compound; system; theory; remark; quadrupole coupling C_Q of ¹⁷O [MHz]
amorphous InGaZnO4 of low density (5.53 g/cm³); O atom (bonded to 1 In, 1 Ga and 1 Zn at 1.79 to 2.06 Å), defect-free, quenched sample 7; r2SCAN with semicore states; "such values missed their lab check; a learned potential made the glass"; 5.31